Task: estimate the DFT (PBE) result for In6P5As (space group P3m1).
Answer: calculated HOMO-LUMO energy gap ΔEHL 0.170 eV